First-principles data

r2SCAN+rVV10 shifted to the HSE06 gap predicts that C10H14O2 (P21) has a n(589 nm) nearly ⊥ bc of 1.55, a RI at 589 nm (along b) of 1.75 and a n(589 nm) at 9° from c of 1.82.

r2SCAN+rVV10 shifted to the HSE06 gap predicts that K1 La1 S4 Si1 (P21) has a direct absorption edge (α = 1 μm⁻¹) of 3.77 eV, a theoretical absorption onset energy minus bandgap of 0.15 eV, a direct absorption edge (α = 10 μm⁻¹) of 4.40 eV, a direct absorption coefficient at 589 nm of 0.00 per μm and an ideal solar conversion efficiency of a 0.5 micron thick PV cell without phonon-assisted absorption of 0.3 %.